Within HSE, a complex of a N substitutional on O and a N substitutional on O in cubic indium(III) oxide (charge +2, spin 1, about C2 symmetry, nucleus: N with 1 N at 1.29 Å and 3 In at 2.25 to 2.47 Å, part of the defect and with the most spin, mean of 2 alike) is found to have an a_iso(¹⁴N) of 11.9 MHz, an axial part b of the ¹⁴N hyperfine interaction (A∥ = a_iso + 2b) of -11.2 MHz, an e²Qq/h (¹⁴N) of 0.79 MHz, an EFG asymmetry parameter η of 0.01, a net unpaired spin inside the atomic Voronoi polyhedron of 0.836 electrons and a s-projected spin magnetization within the atom's PAW sphere of 0.018 electrons.

loss of CH3 from surface-bound AlMe2Cp, with both fragments left adsorbed, on Al/Rh-terminated RhAl(110) was studied in RPBE//rev-vdW-DF2 (remark: an adsorbate's ring lies on the surface, and has nearly left its metal), where its intrinsic activation energy of the surface step, from the adsorbed reactant equals 0.18 eV.

An O atom (bonded to 3 In and 1 Ga; to 1 In and 2 Ga without the defect; 2.32 Å from the defect) at an O vacancy (charge +2; the missing O was bonded to 1 In and 2 Ga; nearest metals Ga at 2.1 Å, In at 2.3 Å, Ga at 2.4 Å, Ga at 3.0 Å and In at 3.5 Å) in amorphous In-Ga oxide (In:Ga = 1:1) was studied in r²SCAN (remark: not checked against measurements; a learned potential made the glass; without the cell's charged background, about 0.2 eV higher per unit of positive charge; with the core hole its sign may differ), where its O 1s XPS binding energy shift (initial-state approximation) referenced to the mean of all O sites in the defect-free film equals 0.11 eV and its initial-state O 1s core-level binding energy shift relative to the same atom in the defect-free structure equals 0.32 eV.

Ni on In's site in zinc-blende InP [F-43m] (in its lowest form at each charge) was studied in r²SCAN, where its acceptor ionization energy (0/-) equals 0.42 eV, its pressure coefficient of ε(0/-1) − EV equals 6 meV/GPa and its d(EC − ET)/dp, 0/-1 level equals 79 meV/GPa. When InP (F-43m) is measured, the defect level above the valence band is 0.48 eV (for Ni, first acceptor, substitutional, DLTS).

Within harmonic transition-state theory on RPBE//rev-vdW-DF2, RuH2(PF3)4(ads) → RuH(PF3)4(ads) + H(ads) on Ru(0001) at a CO precoverage of 5.7 nm⁻² (periodic surface cell of 1.59 square nanometres) (remark: it may split as it lands; may be too fast, as any rise to the separated fragments isn't counted; the reactant is unbound in this method, so this means little) is found to have a lg(k_fwd/s⁻¹) at 200 °C of 11.6, a lg(k_fwd/s⁻¹) at 300 °C of 11.8 and a lg(k_fwd/s⁻¹) at 400 °C of 12.0.

Within r²SCAN, an O atom (bonded to 1 In and 3 Zn; 2.97 Å from the defect) at an O vacancy holding one H (charge +1; as H on metal; the missing O was bonded to 2 In and 2 Zn; nearest metals Zn at 2.0 Å, Zn at 2.0 Å, In at 2.2 Å, In at 2.9 Å and Zn at 3.2 Å) in amorphous In-Zn-O with In:Zn = 1:5 (remark: not checked against measurements; a learned potential made the glass; without the cell's charged background, about 0.2 eV higher per unit of positive charge; with the core hole its sign may differ) is found to have an O 1s XPS binding energy shift (initial-state approximation) referenced to the mean of all O sites in the defect-free film of 0.60 eV and an initial-state O 1s core-level binding energy shift relative to the same atom in the defect-free structure of 0.03 eV.

Within RPBE ΔSCF on r²SCAN+rVV10 geometries, a surface Cu atom (bonded to 9 Cu, and to Sn of the adsorbate; 0.2 Å below the adsorbate-free surface's top heavy atom) beside intact adsorbed Sn(OMe)4 on clean Cu(111) (areal coverage of 1.14 per square nanometer) (remark: its lab check passed, but had no case like this; partly dissociated, with a bond stretched by over 18%) is found to have a BE(Cu 2p3/2) relative to the Fermi edge with single-line experimental calibration of 933.07 eV and a binding energy offset of the copper 2p3/2 photoemission peak from the substrate's own peak of 0.26 eV.

Within HISS, near-interface Ge_Hf in an a-HfO2/a-SiO2 stack (d = 0.1 Å from interface 2 into a-HfO2, local coordination 7 × O) (remark: one site in one model; includes a wider rearrangement of the stack; not converged with the cell's size; the same calculation in HSE06 missed its lab check) is found to have a thermodynamic charge-state transition energy (0/-2) measured from the valence band top of amorphous HfO2 of 3.70 eV.

Within harmonic transition-state theory on r²SCAN+rVV10//rev-vdW-DF2, the reaction NH2* → NH* + H* on Si-terminated Mo5Si3(110) (remark: the same calculation in rev-vdW-DF2 missed its lab check on barriers) is found to have a lg(k_fwd/s⁻¹) at 200 °C of 0.0, a lg(k_fwd/s⁻¹) at 300 °C of 2.3, a lg(k_fwd/s⁻¹) at 400 °C of 3.9 and a lg(k_rev/s⁻¹) at 300 °C, site-normalised, unit coverages of -0.7.

One impact of a neutral 35 eV Ar atom on rearranged form of amorphous SiO2 with F (incident along the normal, aimed at a point 0.1 Å from the highest Si atom, on a line that passes 0.89 Å from F 0.8 Å above the top and 0.10 Å from Si 0.4 Å below the top, slab at 0 K, at the moment of the greatest force on the projectile) was studied in r²SCAN (remark: not checked against measurements; one trajectory, not a mean; a learned potential made the glass), where its potential energy U, with U = 0 for the slab at rest and the projectile infinitely far away equals 9.09 eV.

A Pt substitutional on Zr in m-zirconium dioxide (charge -3, spin 1/2, about C1 symmetry, nucleus: Zr with 7 O at 2.08 to 2.31 Å and 1 Pt at 2.79 Å, 2.79 Å from the atom with the most spin) was studied in r²SCAN on HSE06 geometries (remark: not checked against measurements; this charge is never the stable one), where its e²qQ/h (⁹¹Zr) equals 17.3 MHz.

An O atom (neighbours Ga at 1.81 Å (which has 4 O), Zn at 1.98 Å (4 O), In at 2.06 Å (5 O)) in a-In–Ga–Zn–O with cation ratio In:Ga:Zn = 1:2:1 (no defects, quench #5, broadening = 1 eV, energy calibrated to expt. ZnO peak) was studied in r²SCAN with a full core hole (remark: not checked against measurements; a learned potential made the glass), where its cross section at the 1st of 3 maxima in the O K-edge NEXAFS spectrum equals 0.80 Mb, its maximum cross-section σ_max of O K-edge absorption peak 2 of 3 equals 1.16 Mb and its peak absorption cross section σ_peak at the oxygen K edge (3rd peak out of 3) equals 0.36 Mb.

SiFI2* → SiI2* + F* on Si-terminated ZrSi2(021) (c < a < b) was studied in RPBE//rev-vdW-DF2, where its intrinsic activation energy of the surface step, from the adsorbed reactant equals 0.86 eV.

Within PBE0-D3(BJ)//ωB97X-D3(BJ), the gas-phase dissociative ionization e⁻ + GeMe3(dmp) → GeMe3 + dmp⁺ (rearranged) + 2 e⁻ (dmp: 3-dimethylaminopropyl) (remark: not checked against measurements) is found to have a reaction threshold energy from thermochemistry at 0 K of 8.24 eV.

Within optB86b-vdW on r²SCAN geometries, V migration by the vacancy mechanism in AuAl2 [Fm-3m] (on Al's site, paired with a vacancy of Al) (remark: the same calculation in r2SCAN missed its lab check) is found to have an activation energy of diffusion at a fixed vacancy concentration of 0.86 eV.

an extra tantalum atom in fluorosilicate glass (SiOF) with F content of 7% (in the 0 charge state, mean over the most stable site of each cell) was studied in PBEsol on r²SCAN geometries (remark: not checked against measurements; the glass is a bond-switching model), where its incorporation energy with respect to bulk Ta equals 3.94 eV and its E_sol vs. isolated Ta atom equals -4.99 eV.